Computed values

Q: What does HSE06 give for tetragonal CuAg<sub>2</sub>SbSe<sub>4</sub> (I-4)?
A: The theoretical smallest valence-to-conduction band separation at the same k-point is 0.30 eV.

Q: What does HSE06 give for monoclinic Nd<sub>3</sub>GdAl<sub>4</sub>O<sub>12</sub> (neodymium gadolinium aluminum oxide) (Pm) (remark: 4f levels left out)?
A: The theoretical energy band gap is 5.57 eV.

Task: estimate the r²SCAN+U result for trigonal NiAsO<sub>3</sub> (P-31m) (temperature: 300, grain: 50) (remark: without scattering by spins).
Answer: lattice thermal conductivity along the most conductive direction at room temperature (BTE, r2SCAN+U) 21.20 W/m·K, r2SCAN+U BTE mean phonon thermal conductivity at room temperature neglecting phonon-isotope scattering 19.22 W/m·K, lattice thermal conductivity along the a axis at room temperature from the Boltzmann transport equation with r2SCAN+U 21.20 W/m·K, lattice contribution to the thermal conductivity along b at room temperature (Peierls–Boltzmann equation, r2SCAN with a Hubbard U correction) 21.20 W/m·K and c-axis lattice thermal conductivity at room temperature from the Boltzmann transport equation with r2SCAN+U 14.74 W/m·K

Q: What does r²SCAN give for orthorhombic intermetallic TaIr<sub>2</sub> (Cmcm)?
A: The theoretical density is 20.41 g cm⁻³, the cohesive energy (E<sub>coh</sub>) is 7.94 eV per atom and the DOS at E<sub>F</sub> is 0.54 per eV per atom.

Task: estimate the HSE06 result for SnSe3 (P21/m).
Answer: theoretical energy band gap 0.00 eV

Task: estimate the Boltzmann transport at a constant relaxation time (r²SCAN's bands fitted to HSE06's, with spin-orbit coupling) result for rhombohedral PbSb<sub>2</sub>Te<sub>4</sub> (R-3m) (temperature: 600, bands: hse06, doping: 20).
Answer: Seebeck coefficient at 600 K and a hole concentration of 10²⁰ cm⁻³ in the constant relaxation time approximation 171 μV K⁻¹, hole conductivity effective mass m*<sub>c</sub> (p = 10²⁰ cm⁻³, T = 600 K) 0.28 m0, complexity factor (p-type, 10²⁰ carriers/cm³, 600 K) 4.9, (S²σ)_max for hole doping (CRTA, τ = 10 fs, T = 600 K) 31.6 μW/(cm K²), p-type PF_max (best axis, 600 K, τ = 10 fs) 35.3 μW/(cm K²) and peak σS² along the most favourable axis relative to σS² along the least favourable axis at equal p-type doping (600 K) 1.4

Q: What does rev-vdW-DF2 give for orthorhombic Sr<sub>2</sub>OCN<sub>2</sub> (Ibam)?
A: The magnetization M is 0.00 μB/atom.

Task: estimate the r²SCAN result for tetragonal TaWSi<sub>4</sub> (tantalum tungsten silicide) (P4/mmm).
Answer: modulus of rigidity (G) 186 GPa and Young modulus 432 GPa

Task: estimate the Meep, on r²SCAN with the gap of HSE06 result for trigonal SiAs<sub>4</sub>S<sub>7</sub> (P-3m1).
Answer: ER of the wire-grid polarizer (WGP) at 193 nm 12.0 dB and WGP transmittance at 193 nm 27 %

Task: estimate the r²SCAN result for FeSi-type OsSi.
Answer: r2SCAN phonon thermal conductivity in the a direction at room temperature from Boltzmann transport theory 18.01 W/m·K, BTE-calculated b-direction phonon thermal conductivity κ<sub>ph</sub> at room temperature in r2SCAN 18.01 W/m·K, c-axis lattice thermal conductivity at room temperature from the Boltzmann transport equation with r2SCAN 18.01 W/m·K, phonon MFP at 50% of cumulative κ<sub>L</sub> at room temperature from the Boltzmann transport equation with r2SCAN 54.0 nm, isotropic average of the lattice thermal conductivity tensor at room temperature without isotopic disorder (phonon Boltzmann equation, r2SCAN meta-GGA) 18.33 W/m·K and four-phonon contribution to the total scattering rate of heat-carrying phonons at room temperature (BTE, r2SCAN) 4.7 %

Q: What does r²SCAN+rVV10 give for a (001) slab of tetragonal NaSn<sub>3</sub>Se<sub>4</sub> (sodium tin selenide) (I4/mmm)?
A: The specific surface energy is 0.34 J/m^2.

Task: estimate the HSE06+D3 result for Lu2Se2S (Immm).
Answer: formation energy from the elements -2.13 eV per atom